Computed values

With harmonic transition-state theory on r2SCAN+rVV10//rev-vdW-DF2, we obtain for the reaction Ir(C2H4)2(acac)* + O* → Ir(CH3C(O)CHC(CH2)O)(C2H4)2* + OH* on Ir(100) (acac: acetylacetonate) (remark: the same calculation in rev-vdW-DF2 missed its lab check on barriers; a bond is so stretched that an adsorbate may be little more than its pieces) a log10 of the backward rate constant in s⁻¹ (300 °C, per site at unit coverages) of -2.7.
With HSE06 (relaxed in HSE06), we obtain for interstitial H in amorphous In-Ga-Zn-O with an In:Ga:Zn atomic ratio of 2:2:1 (remark: a learned potential made the glass; the activation energy is too high, to judge by measurements) a standard deviation over samples of the long-range migration barrier from the deepest site (charge +1) of 0.15 eV.
Calculations on an In atom (bonded to 6 O; 2.67 Å from the defect) at interstitial H (charge -1; as a hydroxyl; nearest metals Ga at 2.5 Å, In at 2.7 Å, Ga at 2.7 Å, In at 2.9 Å and Ga at 3.1 Å) in amorphous In-Ga-Zn oxide (In:Ga:Zn = 3:1:1) with r2SCAN (remark: not checked against measurements; a learned potential made the glass; it may ionize in a larger cell; metals trap two of the electrons, and in HSE06 such forms are almost never as stable as charge +1; includes a lasting rearrangement of the glass; without the cell's charged background, about 0.2 eV higher per unit of positive charge; with the core hole its sign may differ) yield an initial-state In 1s binding-energy shift (relative to its element's mean in the defect-free film) of -0.14 eV and an initial-state In 1s binding-energy shift (relative to the same atom without the defect) of 0.09 eV.
With LDA, we obtain for Sn-doped monoclinic HfO<sub>2</sub> (P21/c) with 6.25% of cation sites substituted (coherent with the (111) plane of the polar phase at -2% biaxial strain, in its own most stable orientation, one SQS supercell (Hf<sub>30</sub>Sn<sub>2</sub>O<sub>64</sub>)) (remark: not checked against measurements; the monoclinic phase is strongly distorted) an energy relative to the polar Pca21 film of 11.6 meV per formula unit.
With r2SCAN+rVV10, we obtain for the half-monolayer (2×1)-O structure on W(110), with O in threefold-coordinated hollows, after adsorbing Cl at an areal density of 10.6 × 10¹⁴ cm⁻² (cell area 1.13 nm²) (remark: a rebuilt layer, which a real surface needn't reach; from a provisional projection) a mean Cl-W ICOHP (added Cl bonded to 1 W) of -4.70 eV and a mean Cl-W bond order ICOBI (added Cl bonded to 1 W) of 0.85.
Calculations on an In atom (with a share of the trapped electrons; neighbours O at 2.12, 2.16 and 2.18 Å; H at 2.01 Å; nearest metal Zn at 2.68 Å; 1.53 Å from the defect) at an O vacancy holding one H (charge -1; as H on metal; the missing O was bonded to 1 In and 3 Zn; nearest metals In at 1.5 Å, Zn at 1.8 Å, Zn at 1.9 Å, Zn at 2.2 Å and In at 3.3 Å) in amorphous oxide of In and Zn in the atomic ratio 1:3 with r2SCAN (remark: such values missed their lab check, which had only other elements; a learned potential made the glass; it may ionize in a larger cell; metals trap two of the electrons, and in HSE06 such forms are almost never as stable as charge +1) yield a quadrupole coupling C_Q of ¹¹⁵In of 73 MHz and a field-gradient asymmetry η of 0.53.
Calculations on the product-side complex of the gas-phase protolysis PtF<sub>6</sub> + CH<sub>3</sub>CH(CH<sub>3</sub>)OH = Pt(CH<sub>3</sub>CH(CH<sub>3</sub>)O)F<sub>5</sub> + HF (triplet electronic state) with ωB97X-D3(BJ) yield an entropy at 298 K and 1 bar relative to the separated reactants of -132.2 J/(mol K), a total Hirshfeld charge on the first reactant's atoms of -0.44 e and a net spin population on the first reactant's atoms of 1.05.
With TASK, we obtain for Hf at the Si site near the interface of orthorhombic Hf<sub>0.5</sub>Zr<sub>0.5</sub>O<sub>2</sub>(100) on a-SiO<sub>2</sub> (site in the amorphous SiO<sub>2</sub> film, 2.1 Å off interface 2, CN = 4 (O)) (remark: one site in one model; includes a wider rearrangement of the stack; involves a charge at which the stack's own anions bond to each other; not converged with the cell's size; its depth differs with its charge; the same calculation in HSE06 missed its lab check) an effective correlation energy U (charge +3) of -0.56 eV, an effective correlation energy U (charge +2) of 0.69 eV and an effective correlation energy U (charge +1) of -0.57 eV.
Calculations on CH<sub>3</sub>CH<sub>2</sub>I(ads) → C<sub>2</sub>H<sub>5</sub>(ads) + I(ads) on Mo(110) at a PhEt precoverage of 1.7 nm⁻² (1.75 nm² cell, PhEt: ethylbenzene) with harmonic transition-state theory on optB88-vdW//rev-vdW-DF2 (remark: the same calculation in rev-vdW-DF2 missed its lab check on clean surfaces' barriers; a structure isn't fully relaxed; the search may have missed a lower arrangement of the layer) yield a log10 of the forward rate constant in s⁻¹ (200 °C) of 11.0, a log10 of the forward rate constant in s⁻¹ (300 °C) of 11.4, a log10 of the forward rate constant in s⁻¹ (400 °C) of 11.7 and a log10 of the backward rate constant in s⁻¹ (300 °C, per site at unit coverages) of -5.2.
Calculations on a Mg atom occupying a C lattice site (Mg<sub>C</sub>) in 3C-SiC (space group F-43m) (neutral, off-site Mg, vacancy–interstitial-like, defect concentration 1×10²⁰ cm⁻³) with r2SCAN + T-matrix and Boltzmann transport (remark: this method missed its lab check; may not be converged in the phonon mesh) yield a lattice thermal conductivity at 200 K of 268 W/(m K), a lattice thermal conductivity at 400 K of 147 W/(m K) and a lattice thermal conductivity at 600 K of 106 W/(m K).
Calculations on a C atom (in C12H29N3Ta; bonded to N and 3 C) of the adsorbed product of the step O-H* + Ta(NtBu)(NEt2)3 → O-Ta(NtBu)(NEt2)2* + HNEt2 on (0001)-oriented α-Al<sub>2</sub>O<sub>3</sub> with its surface hydroxylated to 15.3 bridging OH per nm² (0.73 nm⁻² coverage) with PBEsol ΔSCF on r2SCAN+rVV10 geometries (remark: its lab check passed, but had no case like this; the product may have lower forms) yield a core-level C 1s binding energy (from the vacuum level of the adsorbate-free surface, calibrated to one measured line) of 289.86 eV.
Calculations on a bilayer of H-WSTe (S-W-Te from the bottom) in AbA BcB stacking (stacking written from the bottom layer up, anion sites capitalized) with optB86b-vdW (remark: not checked against measurements; rough, as the gap is nearly or fully closed) yield an electrostatic potential step (vacuum above minus below) of 2542.3 mV, an interlayer shear mode of rigid layers of 16.7 cm-1 and an interlayer breathing mode of rigid layers of 25.8 cm-1.